- Ba2AgCuTe2F2 (space group P-4m2), at 1 GPa: HSE06 calculated minimum direct band gap 2.374 eV
- YHBr2 (space group P63/mmc), -1.2% biaxial strain in the (0001) plane: HSE06+D3 calculated minimum direct band gap 4.838 eV, E(ε) − E(0) 2.617 meV/atom, half-trace of the in-plane stress tensor (compression negative) -1.489 GPa